Computed values

formula & space group & case & method & remark & result \\
\hline
AgCd$_2$AlS$_4$ & I$\bar{4}$2m & - & HSE06 & - & calculated smallest direct gap 2.496 eV \\
ScInN$_2$ & Pmc2$_1$ & - & GAM & - & bulk modulus 120 GPa \\
Zr$_5$Ti$_5$Ge$_6$ & Amm2 & neutral titanium vacancy (VTi) (5-fold site), supercell of 32 atoms & HSEsol & - & density of states within about 0.4 eV of the Fermi level 0.406 states/eV per atom \\
TlSe-type KInS$_2$ & - & neutral potassium vacancy (VK), supercell of 32 atoms & HSE06 & - & calculated widest gap near the Fermi level 3.291 eV; calculated gap between filled and empty levels 0.000 eV \\
LiAg$_3$Bi$_4$Zr$_2$O$_8$Se$_4$ & C222 & - & r²SCAN & doubtful: the cell and its end members may not have kept one structure & energy of mixing from Li2Bi2ZrO4Se2 and Ag2Bi2ZrO4Se2 in the I4/mmm structure 3.691 meV/atom \\
Ti$_2$RuB$_2$ (100) & P4/mbm & 5.8 Å thick film & mBEEF & - & work function 3.84 eV \\
Mo$_2$Se$_3$Te & Pm & neutral molybdenum vacancy (VMo) (next to 2 Mo, 5 Se and 1 Te), supercell of 24 atoms & HSE06+D3(BJ) & doubtful: the average over energy may be far from the value at the Fermi level itself, and can even change the other way & density of states within about 0.4 eV of the Fermi level 0.099 states/eV per atom \\
Mg$_2$Zn$_3$Se$_2$Te$_3$ & Cm & aluminum dopant on a zinc site (AlZn) (site 1 of 3), substitution level 1/9 & PBEsol+D3 & doubtful: it includes the strain energy of another functional's geometry & substitution energy 0.69 eV \\
terbium dodecaboride (TbB$_{12}$) & Fm$\bar{3}$m & (001) slab, 7.4 Å thick film & r²SCAN & doubtful & surface energy 3.87 J/m2 \\
Hf$_2$ZnC & - & (10$\bar{1}$0) slab, around 8 Å in thickness, indices relative to the ordered structure's axes, outermost Zn exchanged for Sn & HSE06 & doubtful & density of states within about 0.2 eV of the Fermi level 0.311 states/eV per atom \\
Ta$_2$Mo$_4$C$_3$ & C2/m & - & r²SCAN & - & lattice constant a 10.86 Å; lattice constant b 3.079 Å; lattice constant c 7.128 Å \\
Ca$_2$Pt$_3$InAl$_4$ & P$\bar{4}$m2 & - & r²SCAN & - & density of states within about 0.4 eV of the Fermi level 0.439 states/eV per atom \\
Y$_2$ZrO$_5$ & C2/c & chlorine dopant on an oxygen site (ClO) (site 3 of 3), substitution level 1/20 & HSE06 & doubtful & substitution energy 4.34 eV \\
Cu$_3$In & I4/mmm & - & PET-OMat-S (machine-learned potential) & - & volume 14.3 Å³/atom \\
Ca$_2$MnPd$_9$ & P4/mmm & neutral calcium-on-palladium antisite (CaPd) (site 2 of 4), supercell of 24 atoms & r²SCAN & - & density of states within about 0.4 eV of the Fermi level 0.564 states/eV per atom; spin polarisation near the Fermi level -9.67 %; net spin moment of the cell 9.781 μB; largest spin moment on one atom 4.244 μB \\
Cs$_3$RbAg$_2$PAs & Pm & - & HSE06 & - & formation energy -0.37 eV/atom \\
MgPb$_2$Sn$_2$S$_5$ & R3m & - & r²SCAN & - & volume 24.1 Å³/atom \\
Ti$_2$NAs & R3m & neutral titanium vacancy (VTi) (site 1 of 2), supercell of 28 atoms & r²SCAN & - & density of states within about 0.4 eV of the Fermi level 0.430 states/eV per atom \\
RhNi$_3$Al$_4$ & P4/mmm & - & r²SCAN & - & lattice constant a 2.905 Å; lattice constant c 11.51 Å; density 6.617 g/cm³; mean distance to the nearest neighbour 2.495 Å; shortest distance between two atoms 2.481 Å \\
CuHgF$_5$ & P$\bar{1}$ & bromine dopant on a fluorine site (BrF) (next to 2 Cu), substitution level 1/20 & r²SCAN & - & net spin moment of the cell 0.000 μB; largest spin moment on one atom 1.077 μB \\
HfNi$_2$Cu & I4/mmm & - & LDA & doubtful: it includes the strain energy of another functional's geometry & formation energy -0.39 eV/atom \\
In$_2$Ga$_4$P$_5$As & P3m1 & lead dopant on a gallium site (PbGa) (site 2 of 4), substitution level 1/16 & r²SCAN & doubtful: the moment doesn't fit the electron count, so bands are partly filled on this k-mesh & net spin moment of the cell 0.602 μB; largest spin moment on one atom 0.072 μB \\
V$_2$Fe$_3$Pt$_3$ & C222 & - & PBEsol & doubtful & mean distance from Fe to its 12 nearest neighbours 2.631 Å \\
Ba$_3$Sr$_3$AgZn$_2$ & P31m & gallium dopant on a zinc site (GaZn), substitution level 1/6 & AM05 & doubtful: it includes the strain energy of another functional's geometry & substitution energy -0.92 eV \\